Calculated properties

near-interface hydrogen interstitial in HfO2/SiO2/strained Si0.75Ge0.25(001) (lattice-matched in plane to Si), 0.1 Å into the Si0.75Ge0.25 from interface 1, the upper (001) face of Si0.75Ge0.25 against SiO2, bonded to 1 Ge + 1 Si at charge +1, bonded to 1 Si at charge -1 | HSE06 (remark: one site in one model; shallow levels aren't counted) | stable charge state at the VBM of Si0.75Ge0.25 1 e | favored charge state under n-type-limit conditions, E_F = E_C of Si0.75Ge0.25 -1 e